Crystal & Symmetry & System & Functional & Remark & Result \\
\hline
interfacial Zn in the Cu(111)/Ta-TaN(0001) coincidence interface (Ta-terminated TaN, WC structure type) & - & areal solute density 1/0.66 nm⁻², commensurate 4:3 surface cells, θ = 30°, ε(TaN) = -0.6%, -0.6% & DFT-PBEsol & not checked against measurements; an idealized interface, with no sites tried inside the TaN & solute binding energy at the most stable site relative to a substitutional site in bulk Cu, negative if bound -0.03 eV \\
oxygen vacancy in Ru(0001)/amorphous Al2O3/Ru(0001) capacitor stack & - & in a-Al2O3, 5.5 Å from the outermost atomic plane of the electrode at interface 2, coordinated by 3 Al, 10.5×10¹³ cm⁻² & LAK & one site in one model; the charge is unsure & formal charge state of the defect at the electrode's E_F 2 e \\
gaseous XeF2 & - & name: xenon difluoride & binary-encounter-Bethe (BEB) theory on Hartree-Fock orbitals with an ωB97M-V threshold & not checked against measurements & total ionisation cross section σ_ion for 15 eV electrons 0.368 Å²; total ionisation cross section σ_ion for 20 eV electrons 1.35 Å²; total ionisation cross section σ_ion for 30 eV electrons 3.28 Å²; total ionisation cross section σ_ion for 50 eV electrons 5.22 Å²; total ionisation cross section σ_ion for 70 eV electrons 5.91 Å²; total ionisation cross section σ_ion for 100 eV electrons 6.09 Å² \\
wurtzite GaN & P63mc & Sn atom occupying a Ga lattice site adjacent to a N vacancy (SnGa–VN), total magnetization (μB): 1 for q = +1, 0 for q = 0 & DD-r2SCAN & a lower electronic state was found; from an extrapolated curve; such barriers missed their lab check, and real ones can be far lower & classical electron-capture energy barrier from the crossing of the configuration-coordinate curves, initial charge +1 0.00 eV \\
reaction Al(C2H5)3Cl* + RhCl2* → Al(C2H5)2Cl* + Rh(C2H5)Cl2* on the Al/Rh-terminated RhAl(110) surface & - & - & rev-vdW-DF2 & the saddle is only one stage's, and another may be higher; DFT didn't follow the whole path & aluminum-carbon distance in the activated complex (bond being broken) 2.22 Å; forming C-Rh bond distance at the TS 2.39 Å; imaginary frequency of the transition state (magnitude, rigid slab) 329 cm⁻¹; total net Bader charge of the adsorbed species in the TS geometry -1.58 e; zero-point energy correction to the forward activation energy -0.08 eV \\
short-circuited TiN(111)/Hf0.5Zr0.5O2(001)/TiN(111) capacitor with a polar Pca2_1 film and Ti-terminated electrodes & - & 8 cation planes thick, ordered alloy, rock-salt TiN strained to fit the film, abrupt single-domain model, polarization counted from cubic fluorite, with 1/2 O removed for each outermost cation at its top interface, polarized toward the top interface & RPBE on r2SCAN+rVV10 geometries & not checked against measurements; the film became distorted at an interface; the reference film became distorted at an interface & Δ(E_CBM − E_F) at the top interface relative to the stoichiometric termination 0.10 eV \\
atomic O adsorbed on bare Ti(0001) & - & coverage 0.84 per nm² & RPBE & the same calculation in r2SCAN+rVV10 missed its lab check; the slab's magnetism is unchecked & adsorption energy, negative when adsorption is favourable -8.43 eV; E_ad referenced to 0.5 O2 -5.53 eV \\
amorphous In-Ga-Zn oxide (In:Ga:Zn = 2:1:3) & - & In atom (neighbours O at 2.11, 2.18, 2.23, 2.23, 2.27 and 2.27 Å; nearest metal In at 3.15 Å; 4.1 Å from the defect) at an O vacancy (charge +1; the missing O was bonded to 2 In, 1 Ga and 1 Zn; nearest metals Ga at 1.8 Å, In at 2.3 Å, In at 2.4 Å, Zn at 2.5 Å and Ga at 3.2 Å) & LAK on r2SCAN geometries & a learned potential made the glass; it may ionize in a larger cell; this form is never the stable one in HSE06 & local s spin magnetization inside the PAW sphere 0.005 electrons; p spin population ρ_p inside the atom's PAW sphere 0.000 electrons; d spin density integrated over the atom's PAW sphere 0.000 electrons \\
a-HfO2 slab with 6.7 surface OH per nm² & - & reaction MoF6 → MoF5* + F* (with one of the surface's O pulled off it and onto the Mo in the product's settled form), A = 1.19 nm² per cell & HSE06-D3(BJ)//r2SCAN+rVV10 & r2SCAN+rVV10 missed its lab check on barriers; a higher saddle may lie on the way; includes a rearrangement of the surface; one patch of a glass that a learned potential made; other bonds change too & transition-state energy relative to the adsorbed state 0.40 eV \\
an isolated pair of neutral Ne and Ba atoms & - & lowest electronic state found, relative to the separate atoms & scalar-relativistic Hartree-Fock & not checked against measurements & potential energy of interaction with the atoms 3.25 Å apart 0.186 eV; potential energy of interaction with the atoms 3.5 Å apart 0.136 eV \\
gaseous CH3Br & - & partial pressure 10 Pa in 100 Pa of N2 & unimolecular rate theory on CCSD(T)//PBE0-D3(BJ) & the same calculation in ωB97M-V missed its lab check on main-group rates & log10 of the upper-bound overall first-order rate of one-step unimolecular decomposition in s⁻¹ at 100 °C -27.4; log10 of the upper-bound overall first-order rate of one-step unimolecular decomposition in s⁻¹ at 200 °C -19.1; log10 of the upper-bound overall first-order rate of one-step unimolecular decomposition in s⁻¹ at 300 °C -13.7; log10 of the upper-bound overall first-order rate of one-step unimolecular decomposition in s⁻¹ at 400 °C -9.9 \\
a-InGaO (In:Ga = 1:1) & - & Ga atom (bonded to 4 O; 3.60 Å from the defect) at an O vacancy holding one H (charge -1; as H on metal; the missing O was bonded to 3 In and 1 Ga; nearest metals In at 2.0 Å, Ga at 2.1 Å, In at 2.2 Å, In at 2.4 Å and Ga at 3.2 Å) & DFT-r2SCAN & not checked against measurements; a learned potential made the glass; it may ionize in a larger cell; metals trap two of the electrons, and in HSE06 such forms are almost never as stable as charge +1; without the cell's charged background, about 0.2 eV higher per unit of positive charge; with the core hole its sign may differ & Ga 1s XPS binding energy shift (initial-state approximation) referenced to the mean of all Ga sites in the defect-free film 0.05 eV; change in the atom's initial-state Ga 1s binding energy on introducing the defect -0.07 eV \\